First-principles data

| Compound | Space group | Case | Method | Result |
|---|---|---|---|---|
| Ca2Zn2SiGe | P-6m2 | - | PBEsol | cell parameter a 4.217 angstrom; lattice parameter c 8.043 angstrom; theoretical density 4.178 g cm⁻³; average nearest-neighbor distance ⟨dNN⟩ 2.673 angstrom |
| Pb3CdTe4 | Pmmm | -1% biaxial strain in the (001) plane | r²SCAN | cell parameter a 4.482 angstrom; b-axis length 6.411 angstrom; lattice parameter c 9.123 angstrom; theoretical density 7.882 g cm⁻³; average nearest-neighbor distance ⟨dNN⟩ 3.149 angstrom; shortest Cd–neighbor distance in the first coordination shell 3.082 angstrom |
| Ga4N3As | P3m1 | under uniaxial strain of +1.5% in the [1-100] direction | r²SCAN | cell parameter a 3.396 angstrom; lattice parameter c 11.23 angstrom; theoretical density 5.922 g cm⁻³; average nearest-neighbor distance ⟨dNN⟩ 2.006 angstrom; shortest As–neighbor distance in the first coordination shell 2.291 angstrom; maximum first-shell As–neighbour separation r_max 2.459 angstrom |
| Al4ScN5 | I-4m2 | - | r²SCAN | cell parameter a 3.155 angstrom; lattice parameter c 22.45 angstrom; theoretical density 3.314 g cm⁻³; average nearest-neighbor distance ⟨dNN⟩ 1.922 angstrom |